| Formula | Symmetry | Method | Result |
|---|---|---|---|
| MgHgCd | I4mm | r²SCAN | fraction of incident solar radiation absorbed by a flat surface 19 %; plasmonic quality factor −ε1/ε2 at 350 nm 3.01; optical reflectance for 350 nm light 84 %; T_vis (daylight, 10 nm thick film) 13 %; 350 nm reflectivity contrast between light polarizations 1 points |
| NaCl-type ThGe | - | r²SCAN | fraction of incident solar radiation absorbed by a flat surface 52 %; plasmonic quality factor −ε1/ε2 at 633 nm 0.00; optical reflectance for 633 nm light 42 %; T_vis (daylight, 10 nm thick film) 33 %; 633 nm reflectivity contrast between light polarizations 0 points; Ep,mid/Ep,max of the three principal plasma energies 1 |
| CaTaN2 | P63/mmc, hexagonal | r²SCAN | fraction of incident solar radiation absorbed by a flat surface 61 %; T_vis (daylight, 200 nm thick film) 9 % |
| BaZnSn3 | I4mm | r²SCAN | fraction of incident solar radiation absorbed by a flat surface 38 %; plasmonic quality factor −ε1/ε2 at 532 nm 0.07; optical reflectance for 532 nm light 60 %; T_vis (daylight, 10 nm thick film) 17 %; 532 nm reflectivity contrast between light polarizations 4 points |
| Ca2Mg2Hg | I4/mmm, tetragonal | r²SCAN | fraction of incident solar radiation absorbed by a flat surface 24 %; plasmonic quality factor −ε1/ε2 at 532 nm 2.04; optical reflectance for 532 nm light 79 %; T_vis (daylight, 10 nm thick film) 39 %; 532 nm reflectivity contrast between light polarizations 6 points |
| ordered CaIn1.5Al0.5 | P3m1, trigonal | r²SCAN | fraction of incident solar radiation absorbed by a flat surface 42 %; plasmonic quality factor −ε1/ε2 at 300 nm 1.09; optical reflectance for 300 nm light 65 %; T_vis (daylight, 10 nm thick film) 11 % |
| thorium diboride | P6/mmm, hexagonal | r²SCAN | fraction of incident solar radiation absorbed by a flat surface 42 %; plasmonic quality factor −ε1/ε2 at 633 nm 0.00; optical reflectance for 633 nm light 53 %; T_vis (daylight, 10 nm thick film) 18 % |
| BaIr2P2 | I4/mmm, tetragonal | r2SCAN+rVV10 | fraction of incident solar radiation absorbed by a flat surface 56 %; plasmonic quality factor −ε1/ε2 at 633 nm 0.00; optical reflectance for 633 nm light 39 % |